Simulation summary

With r²SCAN, we obtain for Ru2NbTa6 in C2/m a volume per atom of 16.9 Å3/atom. With r²SCAN, we obtain for PuPaP2 in R-3m a volume per atom of 22.7 Å3/atom. With r²SCAN, we obtain for Cu2Rh in Cm a volume per atom of 12.4 Å3/atom. Calculations on HfMnZnS4 in Imma with r²SCAN yield a volume per atom of 20.2 Å3/atom. Calculations on C8H16CuF6N4O4V in P2/c with r2SCAN+rVV10 yield a volume per atom of 9.7 Å3/atom. Calculations on IrLi6NaO6 in C2/m with r²SCAN yield a volume per atom of 9.2 Å3/atom. With r²SCAN, we obtain for In4Rh2Sc3 in P-6 a volume per atom of 20.0 Å3/atom. Calculations on Pu3PbH in Pm-3m with r²SCAN yield a volume per atom of 23.2 Å3/atom.